Task: estimate the r2SCAN result for TlIrTi2 (I4/mmm, No. 139).
Answer: shear modulus 54 GPa and Young's modulus 142 GPa

Q: What does r2SCAN+rVV10 give for La6Cs2Te9 (P63/mcm, No. 193)?
A: The shear modulus is 14 GPa and the Young's modulus is 36 GPa.

Q: What does r2SCAN give for ordered Zr2.5Ti0.5N2 (Cm, No. 8)?
A: The shear modulus is 98 GPa and the Young's modulus is 250 GPa.

Task: estimate the r2SCAN result for W2GaB2 (Pmmn).
Answer: shear modulus 173 GPa and Young's modulus 430 GPa

Task: estimate the r2SCAN result for Ca3SbN (Pm-3m, No. 221).
Answer: shear modulus 54 GPa and Young's modulus 126 GPa

Q: What does r2SCAN give for ordered Mg0.5Zn0.5O (Pbam, No. 55)?
A: The shear modulus is 41 GPa and the Young's modulus is 111 GPa.

Task: estimate the r2SCAN+rVV10 result for KSnF3 (P212121).
Answer: shear modulus 7 GPa and Young's modulus 19 GPa

Task: estimate the r2SCAN+U+rVV10 result for Co16MoO4(TeO6)4(TeO3)3 (P1).
Answer: shear modulus 30 GPa and Young's modulus 78 GPa

Q: What does r2SCAN+U+rVV10 give for Cu9O10 (P-1, No. 2)?
A: The shear modulus is 32 GPa and the Young's modulus is 88 GPa.

Task: estimate the r2SCAN result for NiCu5Al4 (R-3m).
Answer: shear modulus 56 GPa and Young's modulus 148 GPa

Q: What does r2SCAN give for MnNb2Zr3Ge3 (Immm, No. 71)?
A: The shear modulus is 74 GPa and the Young's modulus is 187 GPa.

Task: estimate the r2SCAN+rVV10 result for CaTh2N3F (R-3m).
Answer: shear modulus 54 GPa and Young's modulus 142 GPa